Simulation summary

When Bi on C's site in C (Fd-3m) (charge +1) is calculated with r2SCAN meta-GGA, the distance between Bi and its 4 nearest C neighbours is 1.93 Å and the Bi–C stretching force constant for the 4 nearest C neighbors is 32.9 eV/Å².